{"compound": "fluorite CeO₂", "system": "Mn at the Ce position, chemical potentials referenced to the elemental phases", "method": "HSE06", "remark": "a hybrid suits this metal reservoir poorly; not checked against measurements", "formation energy with Fermi level at valence band top (charge -3) [eV]": 15.38}
{"compound": "CF3 adsorbed at the bare (-111) face of monoclinic ZrO2", "system": "non-dissociative adsorption, θ = 0.75 nm⁻²", "method": "RPBE-D3//r²SCAN+rVV10", "remark": "not checked against measurements; at best metastable, as a reacted form is lower in r2SCAN+rVV10", "adsorption energy (negative if bound) [eV]": -1.08}
{"compound": "H/Si(001)-(2×1) surface", "system": "reaction GeCl4(g) + H* → GeCl3* + HCl(g) (exchange with a surface group; the two bonds swap partners) at a surface Ge atom next to Ge, lateral cell size 2.36 nm²", "method": "RPBE//r²SCAN+rVV10", "remark": "not checked against measurements", "adsorption energy before reaction (negative if bound) [eV]": 0.31, "reaction energy (from the separated reactants to the separated products) [eV]": 0.06}
{"compound": "Zn2SnO4 (P4122) with 6.25% of the O sites occupied by Cl (3.1×10²¹ cm⁻³)", "system": "periodic array of neutral dopants, site beside 3 Zn and 1 Sn, at the undoped r2SCAN lattice, no spin-orbit coupling", "method": "TASK on r²SCAN geometries", "remark": "the same calculation in HSE06 missed its lab check", "optical effective mass along c (undoped host with as many electrons in rigid bands) [m_e]": 0.599, "optical effective mass perpendicular to c (undoped host with as many electrons in rigid bands) [m_e]": 0.630}
{"compound": "surface reaction SiH2I2(ads) → SiH2I(ads) + I(ads) on Ni/Si-terminated NiSi(111) initially covered with PF3 at 2.6 per nm²", "system": "lateral cell area: 1.16 nm²", "method": "harmonic transition-state theory on rev-vdW-DF2", "remark": "this method missed its lab check on clean surfaces' barriers; it may split as it lands; the layer rearranges into a higher form than its reference, and a lower one may exist", "log10 of the forward rate constant in s⁻¹ (200 °C)": 7.6, "log10 of the forward rate constant in s⁻¹ (300 °C)": 8.5, "log10 of the forward rate constant in s⁻¹ (400 °C)": 9.2}
{"compound": "amorphous In2O3 (a-In2O3)", "system": "In atom (bonded to 5 O at 2.03 to 2.20 Å), melt-quench model no. 7, without defects", "method": "r²SCAN with semicore states", "remark": "such values missed their lab check, which had only other elements; a learned potential made the glass", "quadrupole coupling C_Q of ¹¹⁵In [MHz]": 291}
{"compound": "oxygen vacancy near the interface between HfO2 and Ga-terminated GaAs(001)", "system": "0.4 Å into the amorphous HfO2 from interface 2, the lower cation-terminated (001) face of GaAs against HfO2, at a site bonded to 2 Ga + 1 Hf", "method": "HSE06", "remark": "one site in one model; one charge is only metastable; this method missed its lab check; includes rebonding", "vertical level above valence band of GaAs (charge +1 to 0) [eV]": 0.73, "relaxation energy after the vertical transition (charge +1 to 0) [eV]": 0.95, "mass-weighted displacement ΔQ between the charge states (+1/0) [amu^½ Å]": 5.8}
{"compound": "zincite (zinc monoxide)", "system": "Zn-Cu pair (Zn_i–Cu_Zn), charge-state-specific ground-state geometry", "method": "DD-r²SCAN", "remark": "not checked against measurements", "lowest principal value of the elastic dipole (positive if it expands the crystal) (charge +1, Fermi level at the valence band top) [eV]": 13.6, "middle principal value of the elastic dipole (positive if it expands the crystal) (charge +1, Fermi level at the valence band top) [eV]": 14.0, "highest principal value of the elastic dipole (positive if it expands the crystal) (charge +1, Fermi level at the valence band top) [eV]": 18.0}